[B3LYP] rutile SnO2 (P42/mnm): enthalpy of formation = -1.66 eV/atom; vs experiment: formation enthalpy = -138.8 kcal/mol (rutile)